Calculated properties

| Compound | Symmetry | Functional | ρ_ph(300 K) along the best-conducting direction (r2SCAN) [uOhm cm] |
|---|---|---|---|
| NdB2C | Pmma, No. 51 | r2SCAN meta-GGA | 15.96 |